Simulation summary

bare hexagonal La2O3(0001), reaction MoO2Cl2 → MoO2Cl* + Cl* (dissociative adsorption), in-plane supercell area 1.20 nm²; RPBE//r²SCAN+rVV10 (remark: r2SCAN+rVV10 missed its lab check on barriers; a higher saddle may lie on the way; a lower path may exist; the saddle covers only a later part of the step; the saddle covers only part of the step); reverse barrier (largest rise from a minimum to a saddle) 0.79 eV
Mo(110), with half a layer of O in threefold hollows (2×1), reaction TiCl4 → TiCl3* + Cl* (dissociative adsorption), 1.12 nm² cell; RPBE//r²SCAN+rVV10 (remark: r2SCAN+rVV10 missed its lab check on barriers; a higher saddle may lie on the way; the saddle covers only a later part of the step; the saddle covers only part of the step); reverse barrier 0.18 eV
a Ge dangling bond (backed by two Ge and one Si) near the interface of SiO2 on relaxed Si0.25Ge0.75(001), 0.5 Å into the Si0.25Ge0.75 from interface 2, total charge 0, reaction: Ge-H → H in one of that atom's back bonds; r2SCAN (remark: one path at one site in one model; the products have a lower arrangement; the same calculation in HSE06 missed its lab check); reverse barrier 0.09 eV; reaction energy (final less initial state) 1.29 eV
amorphous SiO2 with 2.1 OSiMe3 and 2.1 OH per nm², etch step (*O)3Si(OSi(CH3)3) + HCl(g) → (*O)3SiCl + Si(CH3)3(OH)(g) (HCl replacing OSi(CH3)3), at the Si that starts bonded to O at 1.59, O at 1.61, O at 1.65 and O at 1.65 Å, whose 1.59 Å bond breaks, 1.45 nm² cell; RPBE//r²SCAN+rVV10 (remark: r2SCAN+rVV10 missed its lab check on barriers; a higher saddle may lie on the way; one patch of a glass that a learned potential made; one site of one small amorphous model; the saddle covers only a later part of the step; the saddle covers only part of the step); reverse barrier (from the adsorbed products) 0.89 eV
Si₀.₅Ge₀.₅(100)-(2×1) with one Cl per dimer atom, etch step Cl(g) → Cl (on its neighbour Si), with none of the surface's bonds parted (the first reaction of Cl• near the Si-Si back bond of (*Ge)(*GeCl)(*Si)SiCl), 1.22 nm² slab cell; HSE06-D3(BJ)//r²SCAN+rVV10 (remark: this method missed its lab check on barriers; another bond may react more easily; its electronic state is in doubt; one random arrangement of the alloy; semilocal DFT tends to lower or remove radicals' barriers; the etchant has already bound at the start; the saddle covers only part of the step; the saddle may be that of another motion); reverse barrier 0.04 eV
chlorinated rutile TiO2(110), with 2.6 terminal Cl and 2.6 bridging Cl per nm², etch step *TiCl2 + *O + HF(g) + HF(g) → *TiCl2-F + *O-H + HF(g), where F is shared with Ti (HF splitting its H-F bond over TiCl2 and O, with a second HF as the proton's relay), at a site where one Ti atom starts bonded to O at 1.83, O at 1.84, O at 1.96, O at 2.01, Cl at 2.47, Cl at 2.50 Å, 1.15 nm² cell; HSE06-D3(BJ)//r²SCAN+rVV10 (remark: not checked against measurements; a barrierless path may exist; a higher saddle may lie on the way; includes the strain of a crowded layer; other bonds change too; sensitive to the slab's thickness; the barrier may be largely the molecule's release from another site; the product isn't quite the equation's; the saddle covers only a later part of the step; the saddle covers only part of the step); reverse barrier (from the adsorbed products) 1.44 eV
F/H-terminated GaN(101̄0) (one F per surface Ga, one H per surface N), etch step *GaF + *N + HF(g) + HF(g) → *GaF-F + *N-H + HF(g) (HF splitting its H-F bond over GaF and N, with a second HF as the proton's relay), A_cell = 0.99 nm²; r²SCAN+rVV10 (remark: not checked against measurements; a higher saddle may lie on the way; a lower path may exist; the molecule first splits at other atoms; the saddle covers only a later part of the step; the saddle covers only part of the step); reverse barrier (from an intermediate) 1.01 eV
an O vacancy near the interface of amorphous ZrO2 on amorphous Al2O3, 5.4 Å into the amorphous ZrO2 from interface 1, total charge 0, reaction: the O vacancy + H2 → 2 H on its cations; r²SCAN+rVV10 (remark: one path at one site in one model; the H2 is bound to the site; a doubtful saddle; no saddle lies above both ends; more than one step, with one saddle converged; not checked against measurements); reverse barrier 1.60 eV
amorphous Si₂N₂O with surface concentrations [NH₂] = 1.7 nm⁻², [OH] = 3.4 nm⁻² and [NH] = 3.4 nm⁻², etch step (*NH)(*O)SiF2 + HF(g) + H2O(g) → (*NH)SiF3 + *OH + H2O(g) (HF breaking the Si-O back bond, with H2O as the proton's relay; once the site has reacted with 1 HF), reactive Si, pre-reaction bond lengths F 1.58, F 1.60, O 1.62, N 1.68 Å, 1.62 Å bond broken, 1.18 nm² supercell; RPBE//r²SCAN+rVV10 (remark: r2SCAN+rVV10 missed its lab check on barriers; a higher saddle may lie on the way; a lower path may exist; its edge-sharing tetrahedra may be unusually reactive; one patch of a glass that a learned potential made; one site of one small amorphous model; the saddle covers only a later part of the step; the saddle covers only part of the step; the surface is metastable, as it has a lower form); reverse barrier (from the adsorbed products) 2.92 eV
silicon (100)-(2×1) with a single chlorine on each dimer atom, etch step (*O)2(*SiCl)SiCl + Cl(g) → (*O)2SiCl2 + *SiCl• (Cl• breaking the Si-Si dimer bond; O inserted in two of its back bonds), 1.18 nm² slab cell; RPBE//r²SCAN+rVV10 (remark: r2SCAN+rVV10 missed its lab check on barriers; a lower path may exist; its electronic state is in doubt; semilocal DFT tends to lower or remove radicals' barriers); reverse barrier 1.79 eV
β-Si₃N₄(0001) with 6.0 × 10¹⁴ NH₂/cm² and 6.0 × 10¹⁴ NH/cm², etch step (*N)2Si(OH)2 + HF(g) → (*N)SiF(OH)2 + *NH (HF breaking the Si-N back bond; once the site has reacted with 1 H2O; the site also has a dative bond to *NH2), A_cell = 1.50 nm²; RPBE//r²SCAN+rVV10 (remark: r2SCAN+rVV10 missed its lab check on barriers; a higher saddle may lie on the way; a lower path may exist; includes the relief of any strain from the step before; other bonds change too); reverse barrier 2.95 eV
As dangling bond (backed by one Al, one Ga and one In) near the interface of Al₂O₃ on As-terminated In₀.₅Ga₀.₅As(001), 1.0 Å into the In0.5Ga0.5As from interface 2, the lower As-terminated (001) face of In0.5Ga0.5As against Al2O3, total charge 0, reaction: As• + H2S → As-SH + H; HISS (remark: one path at one site in one model; the released atom ends up bonded, not free; an end point may not be fully relaxed; the end is hardly a minimum; the climb out of an intermediate well exceeds this barrier; more than one step, with one saddle converged; HSE06 and r2SCAN have different tops; no saddle lies above both ends; not checked against measurements); reverse barrier 0.13 eV
an O vacancy near the interface of HfO2 on Si(001), 6.5 Å into the amorphous HfO2 from interface 1, the upper (001) face of Si against HfO2, total charge 0, reaction: the O vacancy + H2 → 2 H on its cations; RPBE (remark: one path at one site in one model; the H2 is bound to the site; a doubtful saddle; no saddle lies above both ends; not checked against measurements); reverse barrier 1.77 eV
AlN(101̄0) with OH on every surface Al and H on every surface N, one per atom, reaction O-H* + Ti(NMe2)4 → O-Ti(NMe2)3* + HNMe2 (first ligand exchange), in-plane supercell area 0.93 nm²; r²SCAN+rVV10 (remark: this method missed its lab check on barriers; a lower path may exist; other bonds change too); reverse barrier (from the adsorbed products) 0.54 eV
3C-SiC(001)-2×1 with H on all other surface sites, reaction SiH3* + H* → SiH2* + H2(g) (elimination from an adsorbed fragment; the group's H leaves with the other site's H) at the two atoms of one dimer (Si-SiH3 and Si-H), in-plane supercell area 1.52 nm²; r²SCAN+rVV10 (remark: not checked against measurements; the path's product lies well above the lowest); reverse barrier (from the adsorbed products) 0.16 eV
clean InP(110), etch step COF2(g) → COF (on 1 P) + F (on 1 In) (COF2 breaking its C-F bond), 1.47 nm² slab cell; RPBE//r²SCAN+rVV10 (remark: not checked against measurements; the path starts from an adduct; the saddle covers only a later part of the step; the saddle covers only part of the step); reverse barrier 0.60 eV
•Ge≡Ge3 defect near the Al₂O₃/Ge(001) interface, 0.7 Å into the Ge from interface 1, the upper (001) face of Ge against Al2O3, total charge 0, reaction: Ge-H + H′2 → Ge-H′ + HH′; r²SCAN+rVV10 (remark: one path at one site in one model; an end point may not be fully relaxed; more than one step, with one saddle converged; HSE06 and r2SCAN have different tops; not checked against measurements); reverse barrier 0.87 eV
adsorbate-free β-Ga₂O₃(010), ligand transfer O* + NbCl5 → O-NbCl4* + Cl*, which hands Cl to a top Ga atom (originally bonded to 3 O), 1.37 nm² slab cell; r²SCAN+rVV10 (remark: not checked against measurements; a barrierless path may exist; a higher saddle may lie on the way; includes a rearrangement of the surface; the surface is metastable, as it has a lower form); reverse barrier 0.84 eV
bare (11̄02) surface of α-Al₂O₃, etch step *OH + *OH → *O + H2O(g) (H2O forming from OH and a neighbouring OH; once the site has reacted with 2 HF), A_cell = 1.22 nm²; r²SCAN+rVV10 (remark: not checked against measurements; the initial surface may have a lower form; the product is barely a minimum); reverse barrier (from the adsorbed products) 0.02 eV
GaAs(111)B-2×2 free of foreign adsorbates, reaction H2O(g) → OH* + H* (dissociative adsorption) at two atoms of one trimer (bare As and bare As), in-plane supercell area 1.66 nm²; rev-vdW-DF2//r²SCAN+rVV10 (remark: r2SCAN+rVV10 missed its lab check on barriers; other bonds change too); reverse barrier 0.39 eV
SiO₂ layer on Si(110), Si dangling bond (backed by three Si, a centre of the Pb family) near the interface, 0.9 Å into the Si from interface 1, total charge 0, reaction: Si• + H2S → Si-SH + H; HISS (remark: one path at one site in one model; the bonds that change differ from those named; the released atom ends up bonded, not free; the products have a lower arrangement; not checked against measurements); reverse barrier 0.72 eV
a Si dangling bond (backed by three Si) near the interface of Al2O3 on Si(001), 0.5 Å into the Si from interface 2, the lower (001) face of Si against Al2O3, total charge 0, reaction: Si-H + H2O → Si-OH + H2; r2SCAN (remark: one path at one site in one model; not checked against measurements); reverse barrier 2.15 eV
Ru(0001)-(2×2)-O surface (0.25 ML, hcp sites), reaction AlMe3 → AlMe2* + Me* (dissociative adsorption), in-plane supercell area 1.01 nm²; rev-vdW-DF2//r²SCAN+rVV10 (remark: r2SCAN+rVV10 missed its lab check on barriers; a barrierless path may exist; a higher saddle may lie on the way; the saddle covers only a later part of the step; the saddle covers only part of the step); reverse barrier 0.53 eV
Si dangling bond backed by three C near the nitrided SiO₂/4H-SiC interface on the polar faces, 0.7 Å into the 4H-SiC from interface 1, the Si face, (0001), of 4H-SiC against nitrided SiO2, total charge 0, reaction: Si• + NH3 → Si-NH2 + H; LC-ωPBE (remark: one path at one site in one model; the bonds that change differ from those named; not checked against measurements); reverse barrier 0.53 eV
m-HfO₂(1̄11) fluorinated to 18.3 F per nm², etch step HBr(g) → Br (on 1 Hf) + H (on 1 O), with the surface's Hf-F and Hf-F formed, and O-Hf and Hf-F parted (HBr splitting its H-Br bond, starting over Hf and O), 1.31 nm² slab cell; ωB97M-V//r²SCAN+rVV10 (remark: not checked against measurements; a higher saddle may lie on the way; the saddle covers only a later part of the step; the saddle covers only part of the step; the surface is metastable, as it has a lower form); reverse barrier 0.14 eV
oxygen vacancy (V_O) close to the interface between amorphous La₂O₃ and amorphous HfO₂, 0.5 Å into the amorphous HfO2 from interface 1, total charge 0, reaction: the O vacancy + H2 → 2 H on its cations; RPBE (remark: one path at one site in one model; may include a change elsewhere in the stack; a lower spin state wasn't relaxed; not checked against measurements); reverse barrier 3.20 eV
near-interface O_3≡Si• defect in the nitrided SiO₂/Si-strained Si₀.₇₅Ge₀.₂₅(110) stack, 6.1 Å into the amorphous SiO2 from interface 1, total charge 0, reaction: Si• + H2O → Si-OH + H; RPBE (remark: one path at one site in one model; the bonds that change differ from those named; only one step of a longer route, starting from an intermediate; the products have a lower arrangement; not checked against measurements); reverse barrier 0.61 eV
bare Ge(100), with buckled dimers (p(2×2)), reaction MoO2Cl2 → MoO2Cl* + Cl* (dissociative adsorption), 1.28 nm² cell; r²SCAN+rVV10 (remark: this method missed its lab check on barriers; its electronic state is in doubt); reverse barrier 0.52 eV
clean Ge(001)-(2×1) surface, reaction SiH4(g) → SiH3* + H* (dissociative adsorption; SiH3 goes to the Ge atom and H to the B atom) at the two atoms of one dimer (bare Ge and bare B), in-plane supercell area 2.56 nm²; RPBE//r²SCAN+rVV10 (remark: r2SCAN+rVV10 missed its lab check on barriers; a higher saddle may lie on the way; the saddle covers only a later part of the step; the saddle covers only part of the step); reverse barrier 1.14 eV
•Si≡Si3 defect near the HfSiO₄/Si(001) interface, 0.6 Å into the Si from interface 1, the upper (001) face of Si against HfSiO4, total charge 0, reaction: Si• + H2S → Si-SH + H; HISS (remark: one path at one site in one model; a route with other bond changes is lower; the released atom ends up bonded, not free; an end point may not be fully relaxed; more than one step, with one saddle converged; not checked against measurements); reverse barrier 0.39 eV
regular Ge-Ge bond near the GeO₂/Ge(001) interface (model 2), 0.0 Å into the Ge from interface 1, total charge +1, reaction: Ge-H-Ge → Ge-Ge + H on a nearby anion; HISS (remark: one path at one site in one model; the products have a lower arrangement; not checked against measurements); reverse barrier 2.46 eV; reaction energy (final less initial state) -0.81 eV
clean MgO(100), ligand transfer O* + MoF6 → O-MoF5* + F*, which hands F to a top Mg atom (originally bonded to 5 O), 1.41 nm² slab cell; r²SCAN+rVV10 (remark: not checked against measurements; a higher saddle may lie on the way; a lower path may exist; includes a rearrangement of the surface; its electronic state is in doubt; the path was followed in a higher electronic state); reverse barrier 0.30 eV